Computed values

Q: What does harmonic transition-state theory on rev-vdW-DF2 give for the reaction CH3OH* → CH3* + OH* on Ru(0001) precovered with 1.3 dmpd per nm² (1.59 nm² cell, dmpd: 2,4-dimethylpentadienyl) (remark: this method missed its lab check on clean surfaces' barriers; a structure isn't fully relaxed)?
A: The log10 of the rate constant of the forward reaction in s⁻¹ at 200 °C is -1.2, the log10 of the rate constant of the forward reaction in s⁻¹ at 300 °C is 1.6, the log10 of the rate constant of the forward reaction in s⁻¹ at 400 °C is 3.6, the log10 of the reverse rate constant in s⁻¹ at 300 °C, per site at unit coverages is -6.1 and the log10 of the unblocked reaction probability per gas-surface encounter at 300 °C (no blocking by the layer) is -9.4.

Q: What does harmonic transition-state theory on r2SCAN+rVV10//rev-vdW-DF2 give for the reaction Ir(MeCp)(cod)* → Ir(MeCp)* + cod* on Ir(111) precovered with 5.6 NH per nm² (1.61 nm² cell, cod: 1,5-cyclooctadiene) (remark: the same calculation in rev-vdW-DF2 missed its lab check on clean surfaces' barriers; the layer has a lower arrangement that the search missed; the search may have missed a lower arrangement of the layer; the path may rise further; only an estimate, as no saddle converged; may be too fast, as any rise to the separated fragments isn't counted)?
A: The log10 of the rate constant of the forward reaction in s⁻¹ at 200 °C is -10.5, the log10 of the rate constant of the forward reaction in s⁻¹ at 300 °C is -6.2, the log10 of the rate constant of the forward reaction in s⁻¹ at 400 °C is -3.2 and the log10 of the unblocked reaction probability per gas-surface encounter at 300 °C (no blocking by the layer) is -13.1.

Q: What does harmonic transition-state theory on optB88-vdW//rev-vdW-DF2 give for the reaction Rh(cod)(Cp)* → Rh(cyclo[CCH2CH2CHCHCH2CH2CH])(Cp)* + H* on Rh(211) precovered with 7.9 NH per nm² (1.78 nm² cell, cod: 1,5-cyclooctadiene) (remark: the same calculation in rev-vdW-DF2 missed its lab check on clean surfaces' barriers; may be too fast, as any rise to the separated fragments isn't counted)?
A: The log10 of the rate constant of the forward reaction in s⁻¹ at 200 °C is -1.8, the log10 of the rate constant of the forward reaction in s⁻¹ at 300 °C is 0.7, the log10 of the rate constant of the forward reaction in s⁻¹ at 400 °C is 2.5 and the log10 of the unblocked reaction probability per gas-surface encounter at 300 °C (no blocking by the layer) is -6.8.